First-principles data

crystal  space group  case  theory  remark  result
tungsten rhenium oxide (W3ReO12)  P4/mmm, No. 123  H substitutional on O (site 2 of 5), on 1 of 24 sublattice sites  DFT (PBE)  -  DOS near E_F (about ±0.4 eV) 0.152 states/eV per atom
hafnium titanium nitride (Hf2Ti3N5)  I4/mmm, No. 139  O substitutional on N (next to 6 Ti), 20% O doping  RPBE+U  -  DOS near E_F (about ±0.4 eV) 0.412 states/eV per atom
tantalum titanium silicide (TaTi3Si4)  Pmmm, No. 47  -  DFT (PBEsol)  -  DOS near E_F (about ±0.4 eV) 0.589 states/eV per atom
Si8C7Ge  Pm, No. 6  Ga substitutional on Si (site 1 of 8), on 1 of 16 sublattice sites  DFT (PBE)  -  DOS near E_F (about ±0.4 eV) 0.015 states/eV per atom
tantalum vanadium carbide (TaVC2)  R-3m, No. 166  Ti substitutional on Ta, on 1 of 7 sublattice sites  DFT (PBEsol)  -  DOS near E_F (about ±0.4 eV) 0.412 states/eV per atom
Ta2VC3  C2/m  Pb substituting for Ta, 1 in 10  DFT (LDA)  -  DOS near E_F (about ±0.4 eV) 0.379 states/eV per atom
Ir2NiSi6  C2/m  -  DFT (PBEsol)  -  DOS near E_F (about ±0.4 eV) 0.265 states/eV per atom
Al4P3Sb  R3m  -  rVV10  -  DOS near E_F (about ±0.4 eV) 0.054 states/eV per atom
Si4GeC3  P-43m, No. 215  N substitutional on C, 8.33% N doping  DFT (r2SCAN)  -  DOS near E_F (about ±0.4 eV) 0.048 states/eV per atom
titanium tantalum oxide (TiTa3O8)  P2/m, No. 10  -  PW91  -  DOS near E_F (about ±0.4 eV) 0.445 states/eV per atom; spin polarization near E_F 14.77 %; largest local spin magnetic moment μ_spin 0.340 μB
PbCdTe2  R-3m  neutral Pb interstitial, 28-atom cell  DFT (PBE)  doubtful  DOS near E_F (about ±0.4 eV) 0.235 states/eV per atom
hafnium zirconium nitride (HfZr2N3)  P-3m1, No. 164  -  revPBE  -  DOS near E_F (about ±0.4 eV) 0.266 states/eV per atom